Calculated properties

When CuIn4GaS8 (F-43m) is calculated with PET-OMAD-S (machine-learned potential) (remark: without LO-TO splitting), the highest Γ-point phonon frequency is 365 cm⁻¹.
When rocksalt GeC is calculated with DFT (PBE), the volume is 10.6 Å³/atom.
As measured, unstrained C (diamond, Fd-3m) has a band gap of 5.47 eV (300 K). We ran rev-vdW-DF2 on rhombohedral graphite (C) (R3̄m) (+2% biaxial strain parallel to (0001)) and found that its calculated energy gap is 0.00 eV.
We ran HSE06@PBE on ordered In₀.₇₅Ga₀.₂₅P₀.₇₅As₀.₂₅ (Pmm2) and found that its calculated energy gap is 1.16 eV.